Computed values

We ran HSE06 on r²SCAN geometries on an H atom (of a hydroxyl; nearest O at 0.968 and 2.40 Å; its O has In at 2.09 Å (which has 5 O), In at 2.18 Å (5 O)) at interstitial H (charge +1; as a hydroxyl; nearest metals In at 2.5 Å, In at 2.6 Å, Ga at 2.9 Å, In at 3.2 Å and In at 3.5 Å) in low-density amorphous InGaZnO$_4$ (5.53 g/cm³) (remark: such values missed their lab check, which had only other elements; a learned potential made the glass) and found that its nuclear quadrupole coupling constant C_Q of ²H is 0.296 MHz and its quadrupole asymmetry parameter η is 0.09.